Q: What does DD-RSH-CAM give for Se on S's site in stibnite Sb2S3 (Pnma) (on the 4c site with 3 Sb neighbours at a mean 2.75 Å) (remark: this charge state isn't settled)?
A: The distance from the Se atom to its nearest neighbour, S (charge +2) is 2.24 Å, the displacement of the Se atom from the lattice site (charge +2) is 0.51 Å, the distance from the Se atom to its nearest neighbour, Sb (charge -2) is 2.67 Å, the displacement of the Se atom from the lattice site (charge -2) is 0.08 Å, the distance from the Se atom to its nearest neighbour, Sb (charge -3) is 2.62 Å and the displacement of the Se atom from the lattice site (charge -3) is 0.13 Å.